TlVO3 (Pbcm), N substituting for O (site 3 of 3), 1 in 24 / PBEsol / total spin moment per cell 1 μ_B / largest on-site spin moment 0.311 μ_B
lanthanum copper germanide LaCuGe (No. 194) / PBEsol / average volume per atom 21.2 Å³/atom
lead zinc telluride PbZnTe2 (No. 186), ultrathin sheet, 3 monolayers / PBE+D3(BJ) (remark: doubtful) / ionization potential 4.76 eV
Y2Sc2In2GaN7 (Imm2) / r2SCAN / mean high-frequency relative permittivity 8.668 / long-wavelength refractive index n∞ averaged over polarisation directions 2.944
niobium tungsten molybdenum silicide NbW2MoSi8 (No. 65), (010) facet, thickness t = 7.9 Å / PET-OMat-S (machine-learned potential) / specific surface energy 2.13 J/m2
purple plague (AuAl2), (111) facet, thickness t = 6.9 Å / PBEsol / work function 4.43 eV
aluminum tantalum oxide AlTaO4 (No. 12), (001) facet, thickness t = 18.4 Å / PBEsol / specific surface energy 0.89 J/m2
MgZnO2 (P3m1), (11-20) surface, 6.6 Å film / rigid-ion Morse (force field) / specific surface energy 1.27 J/m2